Crystal & Symmetry & Method & Remark & Result \\
\hline
Mg4 Se5 Y1 & I4/mmm & r²SCAN & - & mass per unit volume 4.480 g/cm³; average nearest-neighbor distance 2.727 Å; unit-cell edge length a 3.926 Å; cell parameter along the c axis 27.94 Å; mean distance between the yttrium site and the 6 closest atoms 2.817 Å \\
NpMn2Ge2 & I4/mmm & PBEsol & not the ground state & mass per unit volume 10.28 g/cm³; average nearest-neighbor distance 2.511 Å; unit-cell edge length a 3.849 Å; cell parameter along the c axis 10.73 Å; mean distance between the manganese site and the 4 closest atoms 2.387 Å \\
Cr6 Ge6 Ta1 & P6/mmm & r²SCAN & - & mass per unit volume 8.793 g/cm³; average nearest-neighbor distance 2.530 Å; unit-cell edge length a 4.961 Å; cell parameter along the c axis 8.228 Å; mean distance between the tantalum site and the 20 closest atoms 3.065 Å \\
Sn2 U1 & Cmmm & PBEsol & - & mass per unit volume 10.95 g/cm³; average nearest-neighbor distance 3.118 Å; unit-cell edge length a 4.374 Å; lattice parameter b 14.31 Å; cell parameter along the c axis 4.610 Å; mean distance between the tin site and the 12 closest atoms 3.243 Å \\
Cu2 Ir3 Pd1 & P4mm & r²SCAN & - & mass per unit volume 16.57 g/cm³; average nearest-neighbor distance 2.604 Å; unit-cell edge length a 2.723 Å; cell parameter along the c axis 10.95 Å; mean distance between the palladium site and the 12 closest atoms 2.750 Å \\
H2 Li1 Na1 S2 & Pm & r²SCAN & - & mass per unit volume 1.577 g/cm³; average nearest-neighbor distance 1.769 Å; unit-cell edge length a 3.967 Å; lattice parameter b 4.382 Å; cell parameter along the c axis 5.826 Å; β angle of the conventional unit cell 92.39 deg \\
S7 Sb2 & P-1 & r2SCAN+D3(BJ) & - & mass per unit volume 3.278 g/cm³; average nearest-neighbor distance 2.253 Å; unit-cell edge length a 6.640 Å; lattice parameter b 6.658 Å; cell parameter along the c axis 10.87 Å; mean distance between the antimony site and the 4 closest atoms 2.441 Å \\
La1 Mg1 Ni2 Sb2 & P-3m1 & r²SCAN & - & mass per unit volume 7.176 g/cm³; average nearest-neighbor distance 2.715 Å; unit-cell edge length a 4.367 Å; cell parameter along the c axis 7.344 Å; mean distance between the antimony site and the 10 closest atoms 2.919 Å \\